Q: What does rev-vdW-DF2 give for rhombohedral graphite (C) [No. 166] ((0001)-plane biaxial strain: -1%)?
A: The calculated band gap is 0.00 eV.
As measured, unstrained C (diamond, Fd-3m) has a band gap of 5.3 eV (300 K).

Task: estimate the PBE+D3 result for AlBNP [P-6m2] (+1.5% biaxial strain in the (0001) plane).
Answer: energy relative to the unstrained cell 11.24 meV/atom and mean in-plane stress, positive in tension 7.895 GPa

Task: estimate the PBEsol+D3 result for tetragonal InZnLu<sub>6</sub>C<sub>2</sub> [No. 123] (sheared by +2.25% between the [001] and [110] axes).
Answer: density of states within about 0.2 eV of the Fermi level 0.700 states/eV per atom

Task: estimate the DFT (PBE) result for orthorhombic NiFeB<sub>2</sub> [No. 31] (uniaxial strain ε = -1.5% along [100]).
Answer: volume 7.9 Å³ per atom